Calculated properties

compound	space group	system	experiment	functional	remark	result
PtIn2	Fm-3m	Cd substituting for Pt, 25% Cd	-	MS0	-	near-Fermi-level density of states (DOS, window half-width ≈ 0.4 eV) 0.379 states/eV per atom
RuIr2Si2	P-3m1	Au substituting for Ir, 1 in 12	-	HSE06	-	near-Fermi-level density of states (DOS, window half-width ≈ 0.4 eV) 0.276 states/eV per atom
GaAlBi$_2$	#160	neutral Ga monovacancy (VGa), 28-atom simulation cell, with respect to the elemental phases	-	r2SCAN	-	formation energy 1.59 eV
La$_2$IrNi$_4$Sb$_3$	#115	Sn atom occupying a Sb lattice site (SnSb) (4-fold site), 16.7% Sn doping	-	PBEsol	-	near-Fermi-level density of states (DOS, window half-width ≈ 0.4 eV) 0.897 states/eV per atom
Zr2C	-	(001) film, about 9 Å thick, with Ti for the outermost Zr	-	r2SCAN	-	vacuum work function 3.67 eV
BaRuIrGe$_2$(100)	#119	film thickness 17.1 Å	-	BLYP	-	vacuum work function 3.42 eV
RuO$_2$	#205	Cu atom occupying a Ru lattice site (CuRu), 1/8 substitution	-	HISS	-	near-Fermi-level density of states (DOS, window half-width ≈ 0.4 eV) 0.275 states/eV per atom
MgLa$_2$IrRh$_2$Ga$_4$	#24	-	-	PBEsol	-	near-Fermi-level density of states (DOS, window half-width ≈ 0.4 eV) 0.690 states/eV per atom; mixing energy relative to MgLa$_2$Ir$_3$Ga$_4$ and MgLa$_2$Rh$_3$Ga$_4$ in the P$\bar{4}$m2 structure 0.508 meV per atom
Mg15Bi	P-6m2	-	-	r2SCAN	-	near-Fermi-level density of states (DOS, window half-width ≈ 0.4 eV) 0.404 states/eV per atom
rock-salt GaP(001)	#225	film thickness 7.6 Å	GaP (F-43m): surface energy 1.5 J/m² (single crystal, (110) face, indentation bend fracture)	PBEsol	-	surface formation energy 0.58 J/m2
Y$_2$CoNi$_3$As$_4$	#21	Cu atom occupying a Ni lattice site (CuNi) (5-fold site), 1/9 substitution	-	HSE06	-	substitution energy 0.90 eV
FeNiTi2O6	R3	-	-	r²SCAN+rVV10	-	maximum local spin moment 3.705 Bohr magnetons
CdO	#223	neutral O monovacancy (VO), supercell size: 24 atoms	-	TASK	-	median energy of optical excitations 4.834 eV
KYRuH6	F-43m	neutral Y vacancy, 72-atom cell, from the pure elements	-	r²SCAN+D3(BJ)-ATM	doubtful: it includes the strain energy of another functional's geometry	formation energy 6.88 eV
Ca$_4$IrO$_6$	#167	P atom occupying an O lattice site (PO), 4.17% P doping	-	r²SCAN+D3(BJ)-ATM	-	cell spin magnetic moment 1 Bohr magnetons; maximum local spin moment 0.459 Bohr magnetons
SrNiGe$_2$(100)	#65	film thickness 6.2 Å	-	HSE06	-	near-Fermi-level density of states (DOS, window half-width ≈ 0.2 eV) 0.380 states/eV per atom
Nb$_6$Mn$_5$Ru(001)	#71	film thickness 6.5 Å	-	PBEsol	-	mean distance to the closest neighbouring atom 2.568 angstrom; separation of the film's two opposite outermost atomic planes 4.465 angstrom; shortest interatomic contact 2.473 angstrom
ZnMoO4	C2/c	sheet, 1 layer	-	vdW-DF2	doubtful: it includes the strain energy of another functional's geometry	formation energy per atom -2.02 eV/atom
Mo$_2$Ga$_2$C	#194	O atom occupying a C lattice site (OC), 25% O doping	-	r2SCAN	doubtful: the cells may differ in a second way, such as a distortion that only some of them made, so their differences needn't come from the stated change	near-Fermi-level density of states (DOS, window half-width ≈ 0.4 eV) 0.451 states/eV per atom
Hf$_4$SiN$_3$	#194	-	-	optB88-vdW	doubtful: the k-mesh, or the interpolation on it, may be too coarse	near-Fermi-level density of states (DOS, window half-width ≈ 0.4 eV) 0.368 states/eV per atom
Sn$_3$PtS$_4$Se$_4$	#6	Al atom occupying a Sn lattice site (AlSn) (next to 3 S and 3 Se), 1/6 substitution	-	r²SCAN+D3(BJ)	-	lattice parameter a 6.391 angstrom; b lattice parameter 3.701 angstrom; lattice constant c 11.47 angstrom; mean dopant-site bond length (CN = 6) 2.508 angstrom; relative variation of the volume per atom -4.684 %
Li$_2$PbF$_6$(11$\bar{2}$0)	#162	film thickness 10.1 Å	-	PBEsol	-	mean distance to the closest neighbouring atom 1.953 angstrom; separation of the film's two opposite outermost atomic planes 9.374 angstrom; shortest interatomic contact 1.709 angstrom
CaPtCuGa$_2$	#119	neutral antisite Ga on the Cu sublattice (GaCu), 25-atom simulation cell, with respect to the elemental phases	-	PET-OMAD-S (machine-learned potential)	-	formation energy -0.25 eV
Y$_6$FeTe$_2$	#189	Cl atom occupying a Te lattice site (ClTe), 1/6 substitution	-	r2SCAN	-	near-Fermi-level density of states (DOS, window half-width ≈ 0.4 eV) 0.849 states/eV per atom; spin polarisation near the Fermi level 2.89 %; cell spin magnetic moment 3.792 Bohr magnetons; maximum local spin moment 2.603 Bohr magnetons
RbBeI$_3$	#12	neutral Rb monovacancy (VRb), 30-atom simulation cell, with respect to the elemental phases	-	r2SCAN	-	formation energy 4.48 eV
Ce2Pd2Pb	P4/mbm	(100) surface, 3.9 Å film	-	PET-OMat-S (machine-learned potential)	-	surface formation energy 0.59 J/m2
LiSr2RuO6	I4/m	(100) surface, 5.4 Å film	-	LDA	-	magnetic moment per atom 0.10 μB per atom
PdBiAs(001)	#198	film thickness 9.5 Å	-	r²SCAN+SOC	doubtful: it includes the strain energy of another functional's geometry	surface formation energy 0.56 J/m2
In$_2$GaSe$_2$S	#156	neutral antisite S on the Ga sublattice (SGa) (site 1 of 2), supercell size: 36 atoms	-	r²SCAN+D3(BJ)	-	cell spin magnetic moment 1 Bohr magnetons; maximum local spin moment 0.248 Bohr magnetons
GeI$_2$	#164	two-dimensional crystal, 1-layer-thick film	-	r²SCAN+rVV10	-	cleavage energy E$_{cl}$ 0.20 J/m2
MnFeSnF6	C2	-	-	PBEsol	doubtful: the cell and its end members may not have kept one structure	mixing energy relative to Mn$_2$SnF$_6$ and Fe$_2$SnF$_6$ in the P$\bar{3}$1m structure 30.45 meV per atom
AgCuS$_6$	#2	neutral antisite Ag on the Cu sublattice (AgCu), supercell size: 32 atoms	-	r²SCAN+D3(BJ)	-	avg. 1NN radial relaxation around the defect (+ outward, − inward) 0.185 angstrom; maximum host-atom displacement 0.190 angstrom